compound	symmetry	case	functional	remark	result	experimental value
Na₃B₂Ta₂NbO₁₂	Amm2, No. 38	-	r2SCAN meta-GGA	-	hole mass (harmonic mean over directions) 1.978 m_e	-
Mo₂Co	Fm3̄m, No. 225	-	r²SCAN+rVV10	-	density of states within about 0.2 eV of the Fermi level 1.187 states/eV per atom; mean Fermi velocity 3.517 10⁵ m/s	-
NiFe2	Fm-3m	-	DFT (PBE)	without LO-TO splitting	highest zone-center phonon frequency 265 cm-1	-
GaFeO₃	R3̄, No. 148	-4.5% uniaxial strain along [1-100]	DFT (PBEsol)	-	lattice constant c 13.73 Å; density 5.913 g/cm³; mean distance to the nearest neighbour 1.910 Å; shortest distance from Ga to its first shell of neighbours 1.913 Å; longest distance from Ga to its first shell of neighbours 2.096 Å; mean transverse strain 1.592 %	unstrained GaFeO3 (orthorhombic, Pna21): density 5.53 g/cm³ (single crystal, X-ray density, Ga(2-x)Fe(x)O3 with x near 1, X-ray diffraction)
ordered MgSn₀.₅Si₀.₅O₃	R3, No. 146	-	SevenNet-0 (machine-learned potential)	without LO-TO splitting	highest zone-center phonon frequency 675 cm-1	-
MoTaSe₄	P6̄m2, No. 187	-	r2SCAN meta-GGA	-	density of states within about 0.2 eV of the Fermi level 0.413 states/eV per atom	-
HgZnTe2	P3m1	+1.5% uniaxial strain along [0001]	Stillinger-Weber (force field)	-	lowest optical phonon at the zone centre (negative if imaginary) 46.46 cm⁻¹	-
Ti₂TaNi₂PdGe₃	Amm2, No. 38	+1.5% biaxial strain in the (001) plane	DFT (PBEsol)	doubtful: the average over energy may be far from the value at the Fermi level itself, and can even change the other way	density of states within about 0.2 eV of the Fermi level 0.541 states/eV per atom	-